[PBEsol] (110)-oriented NbGe surface in P213, cubic: work function = 4.68 eV
[the study of doping limits (r2SCAN, against HSE06's band edges)] In2Ag2GeSe6 in Cc, monoclinic: n-type doping limit below the conduction-band bottom = -0.01 eV
[r2SCAN] ScCuGa5 in P4/mmm: bulk modulus = 86 GPa
[the study of adsorption in HSE06 (starting from r2SCAN's structures)] (100)-oriented Zn4CuRh3 surface in I4/mmm, tetragonal: adsorption energy of H by HSE06 = -0.59 eV, adsorption energy of CH3 by HSE06 = 0.97 eV, adsorption energy of H less that of CH3 by HSE06 = -1.57 eV
[r2SCAN, against HSE06's band edges] Ti4BaO9 in Pmmn, orthorhombic, interstitial P: defect's donor level, below the conduction-band bottom = 0.63 eV, defect's acceptor level, above the valence-band top = 3.80 eV, defect's deepest level, from the nearer band edge = 1.18 eV
[r2SCAN+rVV10] WCd3Hg8Te12 in P1, triclinic (remark: the magnetic order is undecided): largest atomic moment = 0.76 μB, magnetisation = 0.00 T, size of the spin polarisation at Fermi level = 0.00 %, lead of parallel spins over the best other order = -2 meV per magnetic atom
[r2SCAN] Ni40B16S in P1, triclinic, NM calculation: density = 8.14 g/cm³, cohesive energy = 5.30 eV/atom, states at Fermi level = 0.434 per eV per atom
[DD-r2SCANH with spin-orbit coupling] ordered AgIn0.5Ga0.5O2 in P-3m1, trigonal: excess of the least direct gap over the band gap by DD-r2SCANH = 0.98 eV
[r2SCAN+rVV10] rock-salt BiY in Fm-3m, cubic: mean energy of a set of vacancies = 2.72 eV
[HSE06] Rb3AgNb4(PO4)8 in P1: volume = 16.6 Å³/atom
[r2SCAN] (10-12)-oriented Zr5Ge3B surface in P63/mcm, hexagonal: work function = 3.85 eV
[r2SCAN] Ir3Co2 in R-3m, rhombohedral: bulk modulus = 299 GPa
[HSE06] SnNa3F7 in Imma, orthorhombic: calculated least direct gap = 6.98 eV
[r2SCAN] (321)-oriented GaNb5Sb2 surface in I4/mcm, tetragonal: work function = 4.06 eV
[r2SCAN] Rh2WO6 in P42/mnm, (211) surface: surface energy = 1.57 J/m2
[the study of a defect (r2SCAN, against HSE06's band edges)] Ta3YN6 in P21/m, monoclinic, native N interstitial: defect's formation energy in mid-gap, under the growth that favours it = 2.65 eV, interstitial's formation energy in mid-gap, from its element = 2.65 eV
[r2SCAN] (041)-oriented In2NiY surface in Cmcm, orthorhombic, NM calculation: surface energy = 1.17 J/m2
[r2SCAN] Ni6Sr3As4P2 in Immm, orthorhombic: formation energy = -0.78 eV/atom
[r2SCAN] ZrFeSb in F-43m: bulk modulus = 115 GPa
[r2SCAN] (110)-oriented La2CaSb2 surface in I4/mmm, tetragonal: adsorption energy of whole H2O in r2SCAN = -1.01 eV
[r2SCAN+rVV10] TaBSe in R-3m: barrier to sliding = 2.69 meV/Å², barrier to sliding, at the harder gap if there are two = 2.69 meV/Å²
[RPBE] (-111)-oriented NiCuSe2 surface in P-1, triclinic, NM calculation: surface energy = 0.25 J/m2
[r2SCAN+rVV10] (101)-oriented Na3SI surface in Pnma, orthorhombic: surface energy = 0.33 J/m2
[r2SCAN+rVV10] ScOsB2 in Pnma: formation energy = -0.74 eV/atom
[r2SCAN+rVV10] PdLi2Ge in F-43m, cubic: bulk modulus = 85 GPa
[BEEF-vdW, on RPBE's structures] (110)-oriented W surface, slab: large: adsorption energy of CO by BEEF-vdW = -1.66 eV
[RPBE] (001)-oriented orthorhombic Y3Ge5 surface (remark: on the second side of (001), next to Ge and Y, at a higher saddle than the lowest, with the bond at 1.25 Å): transition-state energy for splitting N2 in RPBE = 1.481 eV
[r2SCAN+rVV10] AcZnGa3 in I4mm: elongation of the equilibrium shape = 1.17, flatness of the equilibrium shape = 1, mean surface energy of the equilibrium shape = 1.11 J/m², formation energy of a 5 nm particle = -0.388 eV per atom, sphericity of the equilibrium shape = 0.93, share of the equilibrium shape on {001} = 0.5 %
[PBEsol] Ti5Te4 in I4/m, tetragonal: magnetic moment = 0.00 μB/atom
[r2SCAN] MoW12Al7O48 in P1, triclinic (remark: the magnetic order is undecided): largest atomic moment = 1.49 μB, magnetisation = 0.03 T, lead of parallel spins over the best other order = 0.0 meV per magnetic atom
[r2SCAN] (112)-oriented SnGa2MgN4 surface in I-4, tetragonal (remark: may be polar): surface energy = 2.45 J/m2
[r2SCAN] (010)-oriented Hg5Gd surface in Cmmm, orthorhombic (remark: on (010), N next to Hg, H to Gd and Hg): energy of NH3's fragments side by side in r2SCAN = 1.02 eV